Calculated properties

r²SCAN gives a (010)-oriented surface of V3GaC [No. 63] a surface energy of 2.37 J/m2.

r²SCAN gives Zr3Pt2CuIn2Sb [No. 38] a magnetic moment of 0.00 Bohr magnetons per atom.

r2SCAN+rVV10 gives (AsH3)(H2S)3(As4S4)4 [No. 1] a D_calc of 3.10 g cm⁻³, an energy above the convex hull of competing phases of 27 meV/atom and an atomization energy per atom of 3.05 eV per atom.

r2SCAN+U predicts that Rb2FeSi3O9 [No. 2] has an enthalpy of formation of -2.56 eV per atom.

r²SCAN predicts that TiTa6V12WS38 [No. 1] has a K0 of 38 GPa.

DD-RSH-CAM with spin-orbit coupling gives CuAlSi2As4 [No. 82] a theoretical VBM–CBM gap of 1.36 eV.

r2SCAN+rVV10 predicts that ordered Cd0.5Zn0.5P2 [No. 76] has a theoretical VBM–CBM gap of 1.58 eV.

PBEsol gives Pa4Ge3 [No. 220] a cell volume per atom of 22.4 Å³/atom.